Calculated properties

[optB86b-vdW] NiAs-type IrSb, (11-20) slab, 12.0 Å film: calculated band-gap energy = 0.00 eV
[r²SCAN] monoclinic La2FeRhSi4 [Pm]: density of states N(E) averaged over approximately EF ± 0.4 eV = 0.408 states/eV per atom
[PBEsol] AgAl7 [P4/mmm], neutral Ag vacancy, 32-atom cell, Al-rich: formation energy E_f = 0.72 eV
[EV93] A-Gd2O3, (11-20) slab, 5.6 Å film: ionisation energy = 3.00 eV
[r²SCAN] rhombohedral Y2Pd4Sn [R-3m], (10-11) slab, 7.7 Å film: surface formation energy = 1.30 J m-2
[SOGGA] BeZnGe2As4 [I-4], (100) surface, 8.3 Å film (remark: doubtful: it includes the strain energy of another functional's geometry): surface formation energy = 1.02 J m-2
[TM] orthorhombic MgB4 [Pnma], substitutional Cu on the B site (6-fold site), 1 in 32: substitution energy E_sub = 2.95 eV
[PET-OMat-S (machine-learned potential)] trigonal PdAu3In3Sn3 [P3m1]: formation energy = -0.27 eV/atom
[PBEsol] monoclinic MgBeCdSe3 [Cc]: hole eff. mass (directional harmonic avg.) = 0.436 m0, enthalpy of mixing ΔH_mix from the Cc end members Be2CdSe3 and Mg2CdSe3 = 8.721 meV/atom
[SevenNet-l3i5 (machine-learned potential)] orthorhombic La2Ir5Ni5 [Pmmm]: bulk modulus B0 = 187 GPa
[r²SCAN] HfPtSe2Te2, neutral Hf vacancy defect in a sheet, 36-atom cell: distance between the outermost atomic planes = 3.484 Å, mean outward NN displacement Δr around the defect = -0.144 Å, maximum displacement of a host atom from its unrelaxed position = 1.095 Å
[optB88-vdW] chalcopyrite ZnGeAs2, substitutional Te on the As site, 1 in 16: calculated energy gap between occupied and unoccupied states = 0.000 eV